First-principles data

YScIn2N4 (P4/mmm, tetragonal)
functional: DFT-r2SCAN
remark: doubtful: two programs disagree under PBEsol
lowest zone-centre optic mode frequency (negative when imaginary): -41.98 cm-1

NbSn3S8 (P-3m1, trigonal), at p = 2 GPa
functional: rVV10
lowest zone-centre optic mode frequency (negative when imaginary): -76.42 cm-1

SrO2 (Cmcm, orthorhombic), uniaxial [100] strain of -1%
functional: r2SCAN+D4
lowest zone-centre optic mode frequency (negative when imaginary): 84.75 cm-1
ε_∞ (isotropic average): 2.678
polarization-averaged long-wavelength refractive index: 1.636

Sn6SiO8 (F-43m, cubic), at p = 5 GPa
functional: MACE-MPA-0 (machine-learned potential)
lowest zone-centre optic mode frequency (negative when imaginary): 21.57 cm-1